Computed values

Compound	Space group	Case	Functional	Remark	Total spin moment per cell [μB]	Largest local magnetic moment (spin contribution) [μB]
ordered Al₀.₅Ga₀.₅BP₂	P3m1	B_P⁰ defect (site 2 of 4), 32-atom simulation cell	r²SCAN	doubtful	0.363	0.020
cubic perovskite KNiF₃	Pm3̄m	O_F defect, doped with 16.7% oxygen	WC	not the ground state; doubtful: the moment doesn't fit the electron count, so bands are partly filled on this k-mesh	3.713	1.344